Calculated properties

Task: estimate the DFT (r2SCAN) result for hexagonal PuH$_{3}$ (space group P6$_{3}$/mmc, #194).
Answer: modulus of rigidity (G) 55.6 GPa, tensile modulus 134 GPa, Poisson's ratio ν 0.21, volumetric mass density 10 g/cm³, bulk modulus −V(∂P/∂V) 75.2 GPa and A$_{U}$ 0.87
Experimentally, PuH3 (P63/mmc) has a density of 9.61 g/cm³ (PuH3 type, hexagonal, X-ray).